When a neutral nitrogen monovacancy (V_N) (next to 6 Hf) in Hf6TiN7 (space group R-3, #148) (28-atom cell, chemical potentials of the pure elements) is calculated with r²SCAN (remark: doubtful), the energy of formation is 3.52 eV.